DFT results

formula & space group & system & method & remark & result \\
\hline
Mo2SeS3 & Pm, monoclinic & 2D form, 2 ML & DFT-LDA & doubtful & electron affinity 4.8 eV \\
SnHgCs2Te4(100) slab & I-42m, tetragonal & film thickness 9.0 Å & DFT-LDA & - & calculated band gap 1.3 eV \\
Ca3Cu8Ga3 & P-1 & - & r²SCAN & - & lattice constant a 4.208 Å; lattice constant b 7.800 Å; lattice constant c 7.971 Å \\
GaCoGe(110) slab & F-43m, cubic & film thickness 11.8 Å & GGA-PBEsol & - & work function 4.7 eV \\
BaSrRh2Co2Sn4 & Imma & - & r²SCAN & - & calculated band gap 0.0 eV \\
Ru3Ta2(110) slab & I4/mmm, tetragonal & film thickness 8.9 Å & rMS-RPBEl & doubtful: it includes the strain energy of another functional's geometry & surface energy 2.5 J/m² \\
TaHf2Se6 & R-3, rhombohedral & 2D form, 4 ML & vdW-DF-C09 & - & density of states within about 0.2 eV of the Fermi level 0.427 states/eV per atom \\
Sb3Te2 & R-3m & - & r²SCAN & - & density of states within about 0.2 eV of the Fermi level 0.523 states/eV per atom \\
ScAuAgGa & - & (110) film, about 9 Å thick, with Li for the outermost Ag & HSE & doubtful: the average over energy may be far from the value at the Fermi level itself, and can even change the other way & density of states within about 0.2 eV of the Fermi level 0.282 states/eV per atom \\
Zn2HgBeTe4 & I-4, tetragonal & Cd substitutional on Zn (CdZn) (site 2 of 2), site fraction 1/10 & r2SCAN+D3(BJ)-ATM & - & substitution energy 0.0 eV \\
Cd2BeMgTe4 & P1, triclinic & P substitutional on Te (PTe) (site 1 of 4), site fraction 1/16 & mBEEF & doubtful: it includes the strain energy of another functional's geometry & substitution energy 1.7 eV \\
Cu4Ni3Co & P4mm, tetragonal & Mg substitutional on Cu (MgCu) (site 2 of 3), site fraction 1/16 & r2SCAN+rVV10 & - & density of states within about 0.4 eV of the Fermi level 0.641 states/eV per atom; spin polarisation near the Fermi level -52.10 %; net spin moment of the cell 14.39 μB; largest spin moment on one atom 1.995 μB \\